With HSE06, we obtain for CdAuO2 (space group No. 2) a net magnetic moment μ of 0.00 μB per atom. Calculations on ScPaSe4 (space group No. 166) with r²SCANh yield a net magnetic moment μ of 0.00 μB per atom. Calculations on Pd3Zn5 (space group No. 123) with PBEsol yield a net magnetic moment μ of 0.00 μB per atom. Calculations on Pd8AuTe2 (space group No. 12) with r2SCAN yield a net magnetic moment μ of 0.00 μB per atom. With r²SCAN+rVV10, we obtain for Na2VS2F (space group No. 164) (remark: the magnetic order is undecided) a net magnetic moment μ of 0.00 μB per atom. Calculations on Th3Sb2As2 (space group No. 199) with r²SCAN+rVV10 yield a net magnetic moment μ of 0.00 μB per atom. Calculations on tetrasulphur dinitride (space group No. 102) with r2SCAN yield a net magnetic moment μ of 0.00 μB per atom. With r2SCAN, we obtain for TiMo3Mn2B4 (space group No. 38) a net magnetic moment μ of 0.00 μB per atom. Calculations on ordered Mg0.8Cd0.2S (space group No. 160) with HSE06 yield a net magnetic moment μ of 0.00 μB per atom. Calculations on TlGaO2 (space group No. 46) with r²SCANh yield a net magnetic moment μ of 0.00 μB per atom. With HSE06, we obtain for Tl2Ag2HfTe4 (space group No. 12) a net magnetic moment μ of 0.00 μB per atom. With r2SCAN, we obtain for PrNdSb (space group I4/mmm) (remark: 4f moments left out) a net magnetic moment μ of 0.27 μB per atom. Calculations on HfPtGe (space group Pnma) with PBEsol yield a net magnetic moment μ of 0.00 μB per atom. With PBEsol, we obtain for SmCuAl (space group No. 189) (remark: 4f moments left out) a net magnetic moment μ of 0.00 μB per atom. With r²SCAN0, we obtain for Sr2Ge3O8 (space group No. 14) a net magnetic moment μ of 0.00 μB per atom. With r2SCAN, we obtain for B2 CaCd (space group No. 221) a net magnetic moment μ of 0.00 μB per atom.